At the transition-state theory on HSE06-D3(BJ)//r2SCAN+rVV10 level, the reaction O-[C4H12NSi]* + Ru(EtCp)(dmpd) → O-Ru(EtCp)* + [C4H12NSi]dmpd (Ru(EtCp)(dmpd) = (2,4-dimethylpentadienyl)(ethylcyclopentadienyl)ruthenium) at a full inhibitor layer of bis(dimethylamino)dimethylsilane (bound by SiMe2(NMe2)2 + H* → SiC4H12N* + C2H7N; 0.7 per nm²) on methylated a-SiO2 representing SiOCH, with surface densities of 2.8 nm⁻² for Si-CH3 and 1.4 nm⁻² for OH (A = 1.45 nm², P = 10 Pa) (remark: not checked against measurements; a higher saddle may lie on the way; one patch of a glass that a learned potential made; the slab may have a lower form; with estimated vibrations) shows a lg(r_net / s⁻¹) per site, competing pathways excluded, T = 150 °C of -33.6, a lg(r_net / s⁻¹) per site, competing pathways excluded, T = 250 °C of -27.4 and a lg(r_net / s⁻¹) per site, competing pathways excluded, T = 350 °C of -23.2.